Simulation summary

Q: What does r2SCAN give for RaAg2Au3 in Cmmm, orthorhombic (nonmagnetic calculation)?
A: The calculated band gap is 0.00 eV.

Q: What does GW (G0W0@r2SCAN) give for Li4CrSi5N10 in Cm, monoclinic?
A: The calculated band gap is 2.90 eV.

Task: estimate the HSE06 result for Pb3Cu3(PO4)4 in C2/c.
Answer: calculated band gap 3.66 eV

Q: What does HSE06 give for Pt8ReO4(PO4)(SO4)6 in P-4?
A: The calculated band gap is 2.04 eV.

Q: What does r2SCAN give for W26Bi in Im-3m (no spin)?
A: The calculated band gap is 0.00 eV.

Task: estimate the r2SCAN+rVV10 result for CdAl3Sb5 in P21.
Answer: calculated band gap 1.19 eV

Task: estimate the DD-r2SCANH with spin-orbit coupling result for bismuth(III) oxide in P3221, trigonal.
Answer: calculated band gap 4.40 eV
Measurements on Bi2O3 (P21/c) find a band gap of 2.8 eV (approximate).

Task: estimate the HSE06 result for MgZn2Se3 in Cc, monoclinic.
Answer: calculated band gap 2.79 eV

Task: estimate the HSE06 result for CaYMnZrO6 in Cc, monoclinic.
Answer: calculated band gap 2.09 eV

Task: estimate the HSE06 result for BeSiN2 in R32.
Answer: calculated band gap 5.02 eV

Task: estimate the r2SCAN+rVV10 result for CuNi4Se5 in C2/m, monoclinic.
Answer: calculated band gap 0.00 eV

Task: estimate the r2SCAN result for Zn6O5 in P-1, triclinic.
Answer: calculated band gap 1.48 eV